Simulation summary

Calculations on the (110) face of CsCl-type TaRu with DFT (PBE) yield a surface energy of 1.87 J/m².